First-principles data

We ran HSE06 (partly with r2SCAN force constants) + T-matrix and Boltzmann transport on Sc on Ga's site in wurtzite GaN (P63mc) (neutral, 1e20 defects/cm³) (remark: the same calculation in r2SCAN missed its lab check; from a small supercell, whose images affect the defect strongly) and found that its in-plane (⊥ c) lattice thermal conductivity at 300 K is 181 W m⁻¹ K⁻¹ and its lattice contribution to the thermal conductivity in the c direction at 300 K is 169 W m⁻¹ K⁻¹. We ran HSE06 (partly with r2SCAN force constants) + T-matrix and Boltzmann transport on an arsenic-on-aluminum substitution (As_Al) in 2H-AlN (charge +2, no free-carrier scattering, 1e20 defects/cm³, averaged over directions) (remark: the same calculation in r2SCAN missed its lab check on dopants that give free carriers) and found that its LTC at 300 K with the defect modelled solely by its mass difference ΔM is 182 W m⁻¹ K⁻¹.